oxygen vacancy in amorphous In–Ga–Zn–O (In:Ga:Zn = 1:3:2), 168-atom sample no. 5 by DD-PBE0 (remark: a learned potential made the glass; not checked against measurements) -> long-range diffusion barrier relative to the most stable site, q = +2 1.65 eV
oxygen vacancy in amorphous In–Ga–Zn–O (In:Ga:Zn = 2:1:2), 161-atom sample no. 4 by HSE06 hybrid DFT (remark: a learned potential made the glass; not checked against measurements; corrected for the glass's own relaxation) -> long-range diffusion barrier relative to the most stable site, q = +2 1.44 eV
oxygen vacancy in amorphous In–Zn–O (In:Zn = 2:1), 168-atom sample no. 6 by HSE06 hybrid DFT (remark: a learned potential made the glass; not checked against measurements) -> long-range diffusion barrier relative to the most stable site, q = +2 0.91 eV
H_i defect in amorphous In-Ga-Zn oxide, cation ratio In:Ga:Zn = 5:1:3, 168-atom sample no. 1 by HISS (remark: a learned potential made the glass; the activation energy is too high, to judge by measurements) -> long-range diffusion barrier relative to the most stable site, q = +1 1.51 eV
V_O defect in amorphous In$_{2}$O$_{3}$, 180-atom sample no. 5 by HISS (remark: a learned potential made the glass; not checked against measurements) -> long-range diffusion barrier relative to the most stable site, q = +2 1.32 eV
interstitial H in amorphous In-Ga-Zn oxide (In:Ga:Zn = 3:2:1), 174-atom sample no. 7 by DD-PBE0 (remark: a learned potential made the glass; the activation energy is too high, to judge by measurements) -> long-range diffusion barrier relative to the most stable site, q = +1 1.42 eV
oxygen vacancy in amorphous In–Ga–Zn–O (In:Ga:Zn = 4:1:1), 174-atom sample no. 6 by r2SCAN meta-GGA (remark: a learned potential made the glass; not checked against measurements) -> long-range diffusion barrier relative to the most stable site, q = +2 0.84 eV
an O vacancy in amorphous InGaZnO4 (cooled at 3 K/ps), 168-atom sample no. 2 by DD-PBE0 (remark: a learned potential made the glass; not checked against measurements; corrected for the glass's own relaxation) -> long-range diffusion barrier relative to the most stable site, q = +2 1.71 eV
V_O defect in amorphous Ga$_{2}$O$_{3}$, 180-atom sample no. 3 by DD-PBE0 (remark: a learned potential made the glass; not checked against measurements) -> long-range diffusion barrier relative to the most stable site, q = +2 1.59 eV
interstitial H in amorphous In-Ga oxide (In:Ga = 1:2), 180-atom sample no. 4 by DD-PBE0 (remark: a learned potential made the glass; the activation energy is too high, to judge by measurements) -> long-range diffusion barrier relative to the most stable site, q = +1 1.61 eV
oxygen vacancy in amorphous In–Zn–O (In:Zn = 1:3), 153-atom sample no. 1 by HSE06 hybrid DFT (remark: a learned potential made the glass; not checked against measurements) -> long-range diffusion barrier relative to the most stable site, q = +2 1.00 eV
H_i in a-In-Zn-O (In:Zn = 5:1), mean over samples by r2SCAN meta-GGA (remark: a learned potential made the glass; the activation energy is too high, to judge by measurements) -> long-range diffusion barrier relative to the most stable site, q = +1 1.26 eV
oxygen vacancy in amorphous In–Zn–O (In:Zn = 1:2), 156-atom sample no. 2 by DD-PBE0 (remark: a learned potential made the glass; not checked against measurements; corrected for the glass's own relaxation) -> long-range diffusion barrier relative to the most stable site, q = +2 1.16 eV
H_i defect in amorphous In-Ga-Zn oxide, cation ratio In:Ga:Zn = 1:2:1, 171-atom sample no. 2 by HISS (remark: a learned potential made the glass; the activation energy is too high, to judge by measurements; the highest saddle's energy is only estimated) -> long-range diffusion barrier relative to the most stable site, q = +1 1.26 eV
oxygen vacancy in amorphous Ga–Zn–O (Ga:Zn = 5:1), 174-atom sample no. 4 by HSE06 hybrid DFT (remark: a learned potential made the glass; not checked against measurements) -> long-range diffusion barrier relative to the most stable site, q = +2 1.41 eV
interstitial H in amorphous In-Ga-Zn oxide (In:Ga:Zn = 2:1:3), 162-atom sample no. 7 by DD-PBE0 (remark: a learned potential made the glass; the activation energy is too high, to judge by measurements) -> long-range diffusion barrier relative to the most stable site, q = +1 1.21 eV
interstitial H in amorphous In-Ga-Zn oxide (In:Ga:Zn = 1:1:2), 162-atom sample no. 7 by HSE06 (relaxed in HSE06) (remark: a learned potential made the glass; the activation energy is too high, to judge by measurements; corrected for the glass's own relaxation) -> long-range diffusion barrier relative to the most stable site, q = +1 1.30 eV
interstitial H in amorphous In-Ga oxide (In:Ga = 2:1), 180-atom sample no. 8 by r2SCAN meta-GGA (remark: a learned potential made the glass; the activation energy is too high, to judge by measurements) -> long-range diffusion barrier relative to the most stable site, q = +1 1.44 eV
H_i defect in amorphous In-Ga-Zn oxide, cation ratio In:Ga:Zn = 2:3:1, 174-atom sample no. 3 by HSE06 (relaxed in HSE06) (remark: a learned potential made the glass; the activation energy is too high, to judge by measurements) -> long-range diffusion barrier relative to the most stable site, q = +1 1.28 eV
oxygen vacancy in amorphous In–Zn–O (In:Zn = 1:1), 162-atom sample no. 5 by r2SCAN meta-GGA (remark: a learned potential made the glass; not checked against measurements; corrected for the glass's own relaxation) -> long-range diffusion barrier relative to the most stable site, q = +2 1.10 eV
H_i defect in amorphous In-Ga-Zn oxide, cation ratio In:Ga:Zn = 3:1:2, 168-atom sample no. 5 by HISS (remark: a learned potential made the glass; the activation energy is too high, to judge by measurements) -> long-range diffusion barrier relative to the most stable site, q = +1 1.33 eV
interstitial H in amorphous In-Sn-Zn oxide (In:Sn:Zn = 3:1:2), 145-atom sample no. 4 by DD-PBE0 (remark: a learned potential made the glass; the activation energy is too high, to judge by measurements) -> long-range diffusion barrier relative to the most stable site, q = +1 1.13 eV
H_i in a-In-Ga-O (In:Ga = 1:1), 180-atom sample no. 4 by HSE06 hybrid DFT (remark: a learned potential made the glass; the activation energy is too high, to judge by measurements) -> long-range diffusion barrier relative to the most stable site, q = +1 1.50 eV
H_i in a-Ga-Zn-O (Ga:Zn = 1:2), 156-atom sample no. 3 by HSE06 hybrid DFT (remark: a learned potential made the glass; the activation energy is too high, to judge by measurements) -> long-range diffusion barrier relative to the most stable site, q = +1 1.56 eV